Computed values

HSEsol predicts that CsRbPdSe<sub>2</sub> (cesium rubidium palladium selenide) (C2/m) has a longitudinal speed of sound in a polycrystal of 2.995 km/s, a transverse speed of sound in a polycrystal of 1.556 km/s and an elastic Debye temperature of 167.0 K. HSE06 gives the Ta-Pt-In compound TaPtIn (F-43m) a longitudinal speed of sound in a polycrystal of 4.551 km/s, a transverse speed of sound in a polycrystal of 2.388 km/s and an elastic Debye temperature of 293.1 K.